DFT results

According to r2SCAN+rVV10, MgSn3Sb3Te in Pm-3m has a mean atomic volume of 28 Å^3/atom.
At the r2SCAN level, HfLa2N2O4Ti in P21 shows a rigidity modulus of 98 GPa and a modulus of elasticity of 249 GPa.
At the r2SCAN level, SnNb6Se8 in P-3 shows a bulk modulus K of 88 GPa.
At the r2SCAN+rVV10 level, the (110) surface of Cd3Zn5Br16 in P2/m shows an E_surf of 0.2 J/m2.
At the r2SCAN level, LiCaCuSiS4 in P31 shows a largest squared coupling factor of the longitudinal thickness mode of 1.5 %, a d33,max of 7.8 pC/N, a piezoelectric coefficient e33 along the direction of its maximum of 0.41 C m⁻², a maximum e31,f of 0.44 C m⁻², a maximum piezoelectric voltage constant g33 of 69.0 mV m/N and a maximum piezoelectric energy-harvesting FOM (e31,f)²/(ε_0ε_r) of 1.7 GPa.
At the r2SCAN+rVV10 level, BeGeTeZr2 in P-6m2 shows a rigidity modulus of 87 GPa and a modulus of elasticity of 210 GPa.
At the r2SCAN+rVV10 level, the (33-1) surface of Ag2GeTe3 in Cc (remark: may be polar) shows an E_surf of 0.4 J/m2.
At the r2SCAN level, YSi3O in P-3m1 (temperature: 300) shows a c-axis lattice thermal conductivity at 300 K from the Boltzmann transport equation with r2SCAN of 4.87 W/(m K).
According to r2SCAN, CrFKMgO4 in Pna21 has a density of 2.68 g cm⁻³, an energy relative to competing phases of -1 meV atom⁻¹ and a cohesive energy of 4.80 eV/atom.
At the r2SCAN level, MgCd in Cmmm shows a calculated energy band gap of 0.0 eV.
At the Meep, on r2SCAN level, OsSb3Th in Pbcm (gap: HSE06) shows a mask-induced best-focus difference between two pitches of 8.1 nm and an image contrast of the mask's dense lines of 92.9 %.
According to r2SCAN+rVV10, Al3F12MgNO in Pmm2 has a density of 2.94 g cm⁻³, an energy relative to competing phases of 72 meV atom⁻¹ and a cohesive energy of 5.02 eV/atom.
At the G0W0 with spin-orbit coupling level, InLiP2 in P-421m shows a calculated energy band gap of 1.9 eV.
According to r2SCAN, InSe4Ta2 in R-3m has a density of 7.97 g cm⁻³, an energy relative to competing phases of 14 meV atom⁻¹, a cohesive energy of 4.87 eV/atom and a N(EF) of 0.63 per eV per atom.
According to r2SCAN, an InRhZr(30-32) slab in P-62m has an E_surf of 1.6 J/m2.
According to r2SCAN+rVV10, an As4GeSiZn2(1 0 2) slab in I-42m has a valence band maximum below the vacuum level of 5.1 eV.